* non-crystalline Hf₂Si₂O₅N₂, reaction Si-N + HBr → Si-Br + H-N of one molecule with one Si-N bond, at one 1.75 Å bond picked for a low transition state and as typical, with the attacked Si bonded to 2 O and 2 N, and the leaving N to 3 Si at angles of 110° and 120° to the bond, in the product: r²SCAN+rVV10 (remark: a learned potential made the glass; other bonds change too; the attacked bond doesn't fully break) interatomic distance from the attacked Si center to the leaving-group N 2.11 Å, distance of the molecule's bromine atom from the attacked silicon atom 2.42 Å, d(Br_molecule–H_transferred) 2.37 Å, distance between the leaving N and the transferred H 1.03 Å